HSE06 predicts that Sn on Ga's site next to a vacancy of O in InGaZnO4 (space group P2/m) (with its cations ordered, on the O site with 2 Ga + 2 Zn neighbours at a mean 1.99 Å, net spin 0 μB at charge +3 and 1 μB at charge +2, in a metastable form at charge +3) (remark: one charge is never the lowest (negative U); the pair isn't bound at some charges; such values missed their lab check) has a photoluminescence linewidth at 0 K for recombination of a conduction-band electron with the defect in charge state +3 of 0.42 eV. transition-state theory on r2SCAN+rVV10 gives the reaction O-H* + Ru(acac)2(CO)2 → O-Ru(acac)(CO)2* + Hacac (Ru(acac)2(CO)2 = bis(acetylacetonato)dicarbonylruthenium) on amorphous MoO3 slab with a surface OH density of 4.1 per nm², modeling the native oxide on molybdenum (1.46 nm² cell, gas at 10 Pa) (remark: this method missed its lab check on sticking probabilities; an upper limit; from a constrained structure, not a true saddle; one patch of a glass that a learned potential made; with estimated vibrations) an Arrhenius E_a of the reaction from the adsorbed state at 250 °C of 0.78 eV, a log10(ν / s⁻¹) of the reaction out of the adsorbed state at 250 °C of 11.1, a lg(k/s⁻¹) for the reaction starting from the adsorbed state, 250 °C of 3.6 and a log10 of the reaction probability per surface collision at 250 °C of -5.0. ωB97M-V/C-PCM//B3LYP-D4 gives the aqueous cleavage of the Ti-N bond of Ti(OOH)(OH)2-NHTi(OH)3 (a cluster model of titanium nitride in peroxide) by HF with H3O⁺ (3 further explicit waters, etchant at 1 mol/L, its parts already together, a path on which the metal first binds the new group) (remark: this method missed its lab check; rough, as its top isn't a saddle; the metal has fewer neighbors than in many solids, so may react far more easily than its film; the metal may hold too few waters; ωB97M-V's barriers on metals are below measured ones; forms with a further bridge, which can be much lower, were left out) an overall free-energy barrier ΔG‡ (25 °C, largest climb from the reactants or any earlier minimum) of 17.6 kJ mol⁻¹ and a log10 k (Eyring, per bond, k in s⁻¹, 25 °C, 1 M preassociated etchant) of 9.7. scalar-relativistic r2SCAN predicts that the selenium–platinum neutral-atom pair in isolation (lowest electronic state found, spin-unrestricted) has a net unpaired electron count at an internuclear distance of 0.4 Å of 0.00, a net unpaired electron count at an internuclear distance of 0.45 Å of 0.00, a net unpaired electron count at an internuclear distance of 0.5 Å of 0.00, a net unpaired electron count at an internuclear distance of 0.6 Å of 0.00, a net unpaired electron count at an internuclear distance of 0.7 Å of 0.00 and a net unpaired electron count at an internuclear distance of 0.8 Å of 0.00. ωB97X-D3(BJ) predicts that gaseous WF4Cl⁻ (triplet, anion of: chlorotetrafluorotungsten) has a zero-point vibrational energy of 0.244 eV, a lowest harmonic wavenumber ν̃_min of 118 cm⁻¹ and a highest harmonic vibrational frequency of 658 cm⁻¹. PBEsol on HSE06 geometries gives Ge on Hf's site in HfZrO4 (space group Pc) (polar orthorhombic phase, Hf and Zr in alternate (001) planes, charge +1, spin 1/2, about C1 symmetry) an integrated spin density summed over all Ge sites of -0.01 electrons, an integrated spin density summed over all Hf sites of -0.01 electrons, an integrated spin density summed over all O sites of 1.02 electrons and an integrated spin density summed over all Zr sites of -0.01 electrons. TASK on r2SCAN geometries predicts that Ge (Fd-3m) with Tl on 0.781% of the Ge sites (3.4×10²⁰ cm⁻³) (periodic array of neutral dopants, at the undoped r2SCAN lattice, no spin-orbit coupling, conduction band edge taken at L) (remark: the same calculation in HSE06 missed its lab check; the band edge that is followed isn't the host's outermost in this method) has a calculated Δ(E_C − E_V) of the pristine host with the same density p of jellium-compensated holes of 0.004 eV. rev-vdW-DF2//r2SCAN+rVV10 predicts that the reaction Zn* + PMe3(g) → Zn(PMe3)* at a top Zn atom (originally bonded to 4 Cl) on δ-ZnCl2 (100) slab (1.82 nm² cell) (remark: not checked against measurements) has a ΔE_uptake of the ligand of -1.00 eV. binary-encounter-Bethe (BEB) theory on Hartree-Fock orbitals with an ωB97M-V threshold predicts that gaseous Ge(OH)(OiPr) (name: hydroxo(isopropoxo)germanium) (remark: not checked against measurements) has a total electron-impact ionization cross section at 10 eV of 0.0365 Å², a total electron-impact ionization cross section at 12 eV of 0.353 Å², a total electron-impact ionization cross section at 15 eV of 1.36 Å², a total electron-impact ionization cross section at 20 eV of 4.22 Å², a total electron-impact ionization cross section at 30 eV of 8.76 Å² and a total electron-impact ionization cross section at 50 eV of 12.8 Å². DD-PBE0 on HSE06 geometries predicts that a pair made of a carbon atom occupying a nitrogen lattice site and a nitrogen vacancy defect (C_N–Vac_N) in Si2N2O (space group Cmc21) (charge +3, spin 1/2, about C1 symmetry, nucleus: Si with 1 O at 1.62 Å, 2 N at 1.70 to 1.73 Å and 1 C at 1.85 Å, 1.85 Å from the atom with the most spin) (remark: the isotropic part lacks core polarization) has a ²⁹Si isotropic hf coupling (A_xx + A_yy + A_zz)/3 of 30.3 MHz and an axial spin-dipolar term b of the ²⁹Si A-tensor (A∥ = a_iso + 2b) of -0.52 MHz. HSE06 predicts that Ni adatom on freestanding monolayer 1T-PtSe2 (remark: such sites, shapes and spins missed their lab check) has a Ni–Se bond length to the nearest neighbor (q = -1) of 2.32 Å, an elevation of the nickel atom above the sheet's outer plane of atoms with charge -1 of 0.35 Å and a Bader (QTAIM) charge of the Ni atom, q = -1 of 0.45 e. B2GP-PLYP-D3(BJ)//ωB97X-D3(BJ) predicts that the loss of Cl⁻ from NbOCl3 on gas-phase electron attachment to leave neutral NbOCl2 (remark: not checked against measurements) has a thermodynamic threshold (T = 0 K) of 1.04 eV.